Computed values

NaLiV₂Se₃S [C2/m, monoclinic], +3% equibiaxial strain in (001), other strain components zero by PBEsol => theoretical smallest direct gap 0.549 eV
RbGaHf₂O₆ [P4/mmm, tetragonal], (110) plane strained biaxially by +4.5% by HSE06@PBE => theoretical smallest direct gap 3.336 eV
W2N3 [P63/mmc], at 6 GPa by HSE06+D3(BJ) => volume 10.3 Å³ per atom
GdOH [R3̄m, rhombohedral] by MACE-MPA-0 (machine-learned potential) => shear modulus (Hill average) 56.23 GPa, Young's modulus (Hill average) 144.3 GPa, elastic constant C11 183.7 GPa, elastic constant C12 76.70 GPa, elastic constant C13 71.09 GPa, elastic constant C33 191.1 GPa
La₂SbSe [R3̄m, rhombohedral] by SevenNet-0 (machine-learned potential) => volume 31.8 Å³ per atom
GaSeS [P1, triclinic] by PBEsol => mean electron effective mass 0.23 electron masses
CuAg₂Sn₄ [C2/m, monoclinic] by r2SCAN+rVV10 => formation energy 0.06 eV per atom
Ga2ScAl3N4P2 [Cm], +2% biaxial strain in the (001) plane by MACE-MPA-0 (machine-learned potential) => volume 15.1 Å³ per atom
C₂₀H₂₀S₂ [P1̄, triclinic], pressure: 2 GPa by HSE06+D3(BJ) (remark: doubtful) => hole mass (harmonic mean over directions) 2.075 m_e
CoWP2 [P63/mmc] by PBEsol => volume 12.9 Å³ per atom
Zn₃In₃Si₂TaO₁₄ [P321, trigonal] by HSE06 => volume 12.3 Å³ per atom
Ag₂CdSiS₃Te [Pm, monoclinic] by PBEsol => formation energy -0.35 eV per atom
HfTi₂Te₆ [P3̄1m, trigonal] by rev-vdW-DF2 => volume 27.6 Å³ per atom
YLu5Ru4Ni2 [I4/mmm], at 3 GPa by PBEsol => volume 17.3 Å³ per atom
MgPb4S3Se2 [R3m] by PBEsol => formation energy -0.52 eV per atom
C₇H₅NO₅ [P1̄, triclinic], (100) plane strained biaxially by +0.8% by DD-r2SCANH => theoretical smallest direct gap 5.173 eV
Sc2Te3 [Fddd] by HSE06 => theoretical smallest direct gap 0.683 eV
Sr₃Cu₂Fe₂O₅S₂ [I4/mmm, tetragonal], (001) plane strained biaxially by -2% by r2SCAN => lattice constant a 3.835 Å, lattice constant c 26.95 Å, density 5.412 g/cm³, mean distance to the nearest neighbour 2.202 Å, shortest distance from Cu to its first shell of neighbours 2.392 Å, longest distance from Cu to its first shell of neighbours 2.392 Å
Sc2RuNi [P4/mmm] by BEEF-vdW => density of states within about 0.2 eV of the Fermi level 0.393 states/eV per atom, mean Fermi velocity 4.163 10⁵ m/s
MgHfPb₂O₆ [F4̄3m, cubic] by r2SCAN => theoretical band gap 2.01 eV
FeTeSe [P2/m, monoclinic] by SCAN+rVV10 => formation energy -0.21 eV per atom
Nb3Co3Pt2 [Pmm2] by LDA => density of states within about 0.2 eV of the Fermi level 1.091 states/eV per atom, spin polarisation near the Fermi level -29.34 %, largest spin moment on one atom 1.243 μB
CoSb₃Se₃S₅ [Cm, monoclinic] by r2SCAN+rVV10 (remark: doubtful: the cells may differ in a second way, such as a distortion that only some of them made, so their differences needn't come from the stated change) => volume 23.0 Å³ per atom
LaC₂ (lanthanum carbide) [Fm3̄m, cubic], at the lattice parameters of LaN₂ by LDA => density of states within about 0.2 eV of the Fermi level 0.889 states/eV per atom, mean Fermi velocity 5.066 10⁵ m/s
Ag₂Al₂S₃Te [C2, monoclinic], uniaxial [001] strain of +1.6% by PBEsol => theoretical band gap 1.45 eV
ScPtCuAl [F-43m] by r2SCAN => elastic constant C44 53.10 GPa, Poisson's ratio (Hill average) 0.374, longitudinal speed of sound in a polycrystal 4.716 km/s, transverse speed of sound in a polycrystal 2.116 km/s, elastic Debye temperature 285.8 K
C₃H₅NTe₂ [P1̄, triclinic] by PBEsol+D3 (remark: doubtful) => mean electron effective mass 1.27 electron masses
HfPt₂Se₅Te [Cm, monoclinic] by r2SCANh => theoretical smallest direct gap 1.184 eV
TaV₇ [I4/mmm, tetragonal], pressure: 4 GPa by PBEsol => volume 13.3 Å³ per atom
ZnGaSnBi₃ [Imm2, orthorhombic] by PET-OMAD-S (machine-learned potential) => shear modulus (Hill average) 13.78 GPa, Young's modulus (Hill average) 37.02 GPa, Poisson's ratio (Hill average) 0.343, longitudinal speed of sound in a polycrystal 2.808 km/s, transverse speed of sound in a polycrystal 1.372 km/s, elastic Debye temperature 142.6 K
BiFeO3 [P4mm] by MN15-L => net magnetic moment 0.00 μB per atom [observed: BiFeO3 (perovskite): saturation moment per atom 0.01 μB (in a saturating field, 5 K, weak ferromagnetism of canted antiferromagnet, epitaxial film, SQUID magnetometry)]
IrGa [R-3m] by WC => density of states within about 0.2 eV of the Fermi level 0.616 states/eV per atom, mean Fermi velocity 6.252 10⁵ m/s